| formula | symmetry | case | theory | remark | result |
|---|---|---|---|---|---|
| zircon-type HfSiO<sub>4</sub> | - | (N<sub>O</sub> + N<sub>O</sub>) complex | HSE | - | binding energy (positive if they attract) (Fermi level at mid-gap) -0.37 eV; binding energy (positive if they attract) (Fermi level at the conduction band's bottom) -0.37 eV; binding energy (positive if they attract) (between neutral defects) 1.32 eV |
| monoclinic ZrO<sub>2</sub> | - | (Nb<sub>Zr</sub> + F<sub>i</sub>) complex | HSE | Nb_Zr–F_i(+2) can rearrange into a lower defect; Nb_Zr–F_i(+2) is lower with its parts further apart; Nb_Zr–F_i can rearrange into a lower defect; the host may rearrange around Nb_Zr–F_i(+2); F_i(+1) can rearrange into a lower defect; F_i can rearrange into a lower defect | binding energy (positive if they attract) (Fermi level at the host's own trapped hole's level) -0.16 eV |
| HfZrO<sub>4</sub> | Pc | (Ta<sub>Hf</sub> + v<sub>Zr</sub>) complex, ordered alloy phase | PBE0 | the host may rearrange around Ta_Hf–v_Zr(0); Ta_Hf–v_Zr can rearrange into a lower defect; the host may rearrange around v_Zr(-1); v_Zr can rearrange into a lower defect | binding energy (positive if they attract) (Ta_Hf(+1) + v_Zr(-1) → Ta_Hf–v_Zr(0)) 0.52 eV |
| 2H-MoS<sub>2</sub> | P6<sub>3</sub>/mmc | (v<sub>Mo</sub> + v<sub>Mo</sub>) complex | HSE | v_Mo–v_Mo(-1) can rearrange into a lower defect; v_Mo–v_Mo can rearrange into a lower defect; the host may rearrange around v_Mo–v_Mo(-1) | binding energy (positive if they attract) (v_Mo(-1) + v_Mo(0) → v_Mo–v_Mo(-1)) 2.72 eV |
| α-quartz SiO<sub>2</sub> | - | (Mg<sub>Si</sub> + Mg<sub>Si</sub>) complex | HSE | Mg_Si–Mg_Si(-4) may not be converged; Mg_Si–Mg_Si can rearrange into a lower defect | binding energy (positive if they attract) (Mg_Si(-2) + Mg_Si(-2) → Mg_Si–Mg_Si(-4)) -2.75 eV |
| ferroelectric orthorhombic HfO<sub>2</sub> | - | (Mg<sub>Hf</sub> + Zr<sub>Hf</sub>) complex | HSE | - | binding energy (positive if they attract) (Fermi level at mid-gap) 0.04 eV; binding energy (positive if they attract) (Fermi level at the conduction band's bottom) -0.37 eV |
| Si2N2O | Cmc21 | Al on Si's site next to interstitial H | HSE | - | binding energy (positive if they attract) (Fermi level at the valence band's top) 0.44 eV; binding energy (positive if they attract) (Fermi level at mid-gap) 1.24 eV; binding energy (positive if they attract) (Fermi level at the conduction band's bottom) -0.63 eV; binding energy (positive if they attract) (between neutral defects) 4.87 eV |
| cubic BAs | F-43m | (Be<sub>B</sub> + Be<sub>B</sub>) complex | HSE | - | binding energy (positive if they attract) (Fermi level at the valence band's top) 0.15 eV; binding energy (positive if they attract) (Fermi level at mid-gap) -0.44 eV; binding energy (positive if they attract) (Fermi level at the conduction band's bottom) -0.44 eV; binding energy (positive if they attract) (between neutral defects) 0.15 eV |
| wurtzite ZnO | P63mc | Ag on Zn's site next to In on Zn's site | r²SCAN | - | binding energy (positive if they attract) (Ag_Zn(0) + In_Zn(+1) → Ag_Zn–In_Zn(+1)) 0.14 eV; binding energy (positive if they attract) (Ag_Zn(-1) + In_Zn(+1) → Ag_Zn–In_Zn(0)) 0.48 eV |
| diamond cubic Si | Fd-3m | Bi on Si's site next to Ge on Si's site | HSE | - | binding energy (positive if they attract) (Bi_Si(+1) + Ge_Si(0) → Bi_Si–Ge_Si(+1)) 0.03 eV |
| monoclinic Ga<sub>2</sub>O<sub>3</sub> | - | (N<sub>O</sub> + Zn<sub>Ga</sub>) complex | HSE | - | binding energy (positive if they attract) (Fermi level at mid-gap) 0.03 eV; binding energy (positive if they attract) (Fermi level at the conduction band's bottom) -0.73 eV; binding energy (positive if they attract) (between neutral defects) 1.14 eV |
| cubic Y2O3 | Ia-3 | Zr on Y's site next to a vacancy of Y | r²SCAN | - | binding energy (positive if they attract) (Zr_Y(+1) + v_Y(-3) → Zr_Y–v_Y(-2)) 1.07 eV |